DFT results

Compound & Case & Functional & Remark & Initial-state chemical shift of the O 1s binding energy from its mean in the defect-free film [eV] & Initial-state ΔBE(O 1s) vs. the same atom without the defect [eV] \\
\hline
amorphous InGaZnO4 of low density (4.75 g/cm³) & O atom (bonded to 2 In and 2 Zn; 3.89 Å from the defect) at interstitial H (charge -1; as a hydroxyl; nearest metals Zn at 2.5 Å, In at 2.6 Å, Zn at 2.6 Å, In at 3.0 Å and Zn at 3.0 Å) & DFT (r2SCAN) & not checked against measurements; a learned potential made the glass; it may ionize in a larger cell; metals trap two of the electrons, and in HSE06 such forms are almost never as stable as charge +1; without the cell's charged background, about 0.2 eV higher per unit of positive charge; with the core hole its sign may differ & 0.14 & 0.35 \\